Calculated properties

crystal; symmetry; theory; formation energy [eV per atom]; observed
MgRhCu2; P4/mmm; r2SCAN; -0.19; -
PaTcSiH2; Cmcm; r2SCAN; -0.52; -
K4PbNp3O12; Im-3m; r2SCAN; -2.67; -
PtIrO4; I4_1md; r2SCAN; -0.76; -
Cs4V2O3(SO4)4; P-1; r2SCAN; -2.00; -
Y3Au4Si4; Immm; r2SCAN; -0.79; -
C4H14Br4N2Sn; P21/c; r²SCAN+rVV10; -0.36; -
K4Ti4OI12; Cm; r²SCAN+U+rVV10; -1.39; -
Sc6In3Al; P2_1/m; r2SCAN; -0.44; -
MgAgAu4Al2; R-3m; r2SCAN; -0.34; -
Cr2O3; R-3; r²SCAN+U; -2.30; Cr2O3 (trigonal, R-3c): formation enthalpy -1141 kJ/mol
Ba2CaBi2CuF14; C2/c; r²SCAN+U; -3.21; -